DFT results

With SevenNet-0 (machine-learned potential), we obtain for Ca3PbGe2O8 (C2) (remark: doubtful: the cell and its end members may not have kept one structure) a formation energy referenced to the Fddd phases of Ca2GeO4 and Pb2GeO4 of 6.921 meV per atom.